Computed values

* 10^20.3 cm⁻³ Al-doped 4H-SiC from growth at 2200 °C and anion share 0.8: VASP (PBEsol with hybrid band edges) (remark: in holes, at the solubility limit) doping limit in cm⁻³ (log10) 17.88
* PuNi3-type YIr3: r²SCAN E_form -0.64 eV/atom
* Ba3RhAs [P3m1]: r²SCAN net magnetic moment μ 0.00 μB per atom
* BaCa2LaSi2 (001) [P4/nmm]: GGA-PBE WF 1.78 eV
* Th2SbN2 [I4/mmm]: r²SCAN net magnetic moment μ 0.00 μB per atom
* Ba2CaCrO6 [Fm-3m]: r2SCAN+U volume per atom 13.8 A^3/atom
* BaPd2 [P6/mmm]: GGA-PBE mass density 7.29 g/cc, E_compound − E_competing phases 129 meV per atom, cohesive energy Ec 3.58 eV/atom, electronic density of states at the Fermi level N(EF) 0.19 per eV per atom
* TiMo2 (110) [I4/mmm]: GGA-PBE WF 4.47 eV